Calculated properties

| compound | case | method | remark | electron energy at the peak of the ionization cross section [eV] |
|---|---|---|---|---|
| gaseous styrene | - | binary-encounter-Bethe (BEB) theory on Hartree-Fock orbitals with an ωB97M-V threshold | not checked against measurements | 74 |
| gaseous CH2=C=CH2 | name: allene | binary-encounter-Bethe (BEB) theory on Hartree-Fock orbitals with an ωB97M-V threshold | not checked against measurements | 72 |